Computed values

Crystal	Space group	Case	Method	Ionisation energy [eV]
InTe	R3m	free-standing 2D crystal, 1-layer slab	RPBE+D3	5.38